First-principles data

According to r²SCAN, a-Si₀.₈Ta₀.₂O₂.₁ (remark: a learned potential made the glass) has a formation energy of -2.915 eV/atom.
According to r²SCAN, amorphous Si58La28Y14 oxide (remark: a learned potential made the glass) has a formation energy of -3.288 eV/atom.
At the r²SCAN level, a-Si₀.₈₅Ti₀.₀₉Al₀.₀₆O₁.₉₇ (remark: a learned potential made the glass) shows a formation energy of -2.928 eV/atom.
According to r2SCAN+D3, amorphous As15Te85 (remark: a learned potential made the glass) has a formation energy of 0.120 eV/atom.